Simulation summary

r²SCAN+rVV10 shifted to the HSE06 gap predicts that Ga<sub>3</sub>TlI<sub>4</sub> in Cmmm, No. 65 has a computed onset above band gap of 0.26 eV, an onset of direct absorption at 10 per μm of 2.89 eV, a direct absorption at 589 nm of 0.92 per μm and an efficiency of an ideal solar cell 0.5 μm thick by direct absorption of 18.1 %.
r2SCAN predicts that RbClF<sub>4</sub> in I4/mcm, No. 140 has a hole mass (in the ab plane) of 43 m_e and a hole mass (along c) of 15 m_e.
r2SCAN predicts that AgPd<sub>6</sub>Ba<sub>2</sub>Ge in C2/m, No. 12 has an elastic constant (C44) of 28.0 GPa, an elastic constant (C55) of 29.3 GPa, an elastic constant (C66) of 31.4 GPa, an elastic constant (C15) of -8.1 GPa, an elastic constant (C25) of -15.2 GPa and an elastic constant (C35) of -10.6 GPa.
r2SCAN gives CuAgF<sub>4</sub> in P2<sub>1</sub>/c, No. 14 a bulk modulus of 51 GPa.